[r2SCAN ΔSCF] amorphous HfO2 between Ti3AlC(001) electrodes, Al atom (bonded to 1 N at 1.84 Å and 7 Ti at 2.79 to 3.17 Å; bonded to the added N; in the electrode's outer plane) at N on O's site (1.6 Å into the amorphous HfO2 from the electrode's outer plane) in a stack (remark: atoms' shifts narrowly missed their lab check; one small model of the interface; the stack's own moments are left out; the frozen core made Al's shifts 12% off in test molecules): ΔBE of Al 2p (reference: mean line inside the electrode, defect absent) = 0.30 eV